Calculated properties

## GaAs, doped with 10^20.7 cm⁻³ Be, grown at 1000 °C with anion share 0.75 and 10^−1 bar of hydrogen, annealed at 550 °C
VASP (PBEsol with hybrid band edges) results
log10 of the holes per cm³: 20.38
acceptor level: 0.0202 eV
supersaturation: 0.0511 eV

## gallium-doped Si–25% Ge alloy grown at 600 °C with a dopant concentration of 10^19.5 cm⁻³
Our DFT code (r2SCAN) results
log10 of the holes per cm³: 19.50
acceptor level: 0.0320 eV
supersaturation: -0.152 eV

## MoS₂:Nb (N_Nb = 10^20.6 cm⁻³, T_growth = 1025 °C, anion share = 1)
VASP (PBEsol with hybrid band edges) results
log10 of the holes per cm³: 20.60
log10 of the solubility per cm³: 20.47
supersaturation: 0.170 eV

## CuI, doped with 10^19.25 cm⁻³ Li, grown at 250 °C with anion share 0.6
VASP (PBEsol with hybrid band edges) results
log10 of the holes per cm³: 18.59
acceptor level: 0.150 eV
log10 of the compensating charge per cm³: 17.28
log10 of the solubility per cm³: 21.27
supersaturation: -0.210 eV

## B-doped diamond (C) with a dopant concentration of 10^19.4 cm⁻³, annealed at 600 °C after growth at 1700 °C and a hydrogen pressure of 10^−1 bar
VASP (PBEsol) results
remark: hydrogen from H2 or its compound with the anion, whichever gives it the lower chemical potential
log10 of the holes per cm³: 18.27
log10 of the solubility per cm³: 20.32
supersaturation: -0.800 eV

## CuBr:Na (N_Na = 10^16.5 cm⁻³, T_growth = 340 °C, anion share = 1)
VASP (PBEsol with hybrid band edges) results
log10 of the holes per cm³: 16.28
acceptor level: 0.238 eV
log10 of the compensating charge per cm³: 20.01
log10 of the solubility per cm³: 18.89
supersaturation: -0.291 eV

## 900 °C-grown Ge with 10^20.5/cm³ Ga doping
VASP (PBEsol with hybrid band edges) results
log10 of the holes per cm³: 20.50

## SnSe:Na (N_Na = 10^17.5 cm⁻³, T_growth = 700 °C, anion share = 1)
VASP (PBEsol with hybrid band edges) results
log10 of the holes per cm³: 19.75
log10 of the compensating charge per cm³: 15.94
supersaturation: -0.752 eV

## AlAs:Be,Te ([Be] = 10^19.12 cm⁻³, [Te] = 10^19.1 cm⁻³) grown at 900 °C with anion share 0.34
VASP (PBEsol) results
log10 of the holes per cm³: 17.58
log10 of the solubility per cm³: 19.72
supersaturation: -0.315 eV

## GaAs–GaSb alloy (3% GaSb) doped with Be to 10^19.87 cm⁻³, grown at 700 °C, anion share 0.92 and a hydrogen partial pressure of 10^−3 bar, with a post-growth anneal at 350 °C
Our DFT code (r2SCAN) results
log10 of the holes per cm³: 19.87
acceptor level: 0.0199 eV
supersaturation: -0.0784 eV

## 4H-SiC, doped with 10^19.3 cm⁻³ Al, grown at 1600 °C with anion share 1
HSE06 defect energies in mass action results
log10 of the holes per cm³: 18.10
log10 of the compensating charge per cm³: 15.22
supersaturation: -0.115 eV

## Nb-doped (10^20.49 cm⁻³) WS₂ alloyed with 17% WSe₂ and grown at 1100 °C with an anion share of 0.9
Our DFT code (r2SCAN) results
log10 of the holes per cm³: 20.49
supersaturation: -0.276 eV

## Nb-doped (10^20.65 cm⁻³) WS₂ alloyed with 5% WSe₂ and grown at 1100 °C with an anion share of 0.8
HSE06 defect energies in mass action results
log10 of the holes per cm³: 20.65
log10 of the solubility per cm³: 20.67
supersaturation: -0.0155 eV

## 1100 °C-grown Si with 10^19.2/cm³ Ga doping
VASP (PBEsol with hybrid band edges) results
log10 of the holes per cm³: 19.20
log10 of the solubility per cm³: 19.88
supersaturation: -0.325 eV

## 10^18.6 cm⁻³ Cd-doped CuInS₂ from growth at 950 °C, Cu share 1 and anion share 1
VASP (PBEsol) results
log10 of the holes per cm³: 20.70
log10 of the compensating charge per cm³: 18.46
supersaturation: -0.485 eV

## magnesium-doped InP with a dopant concentration of 10^17.05 cm⁻³, annealed at 600 °C after growth at 800 °C, an anion share of 0.7 and a hydrogen partial pressure of 10^−4 bar
HSE (33% exact exchange) defect energies in mass action results
log10 of the holes per cm³: 17.03
log10 of the compensating charge per cm³: 14.27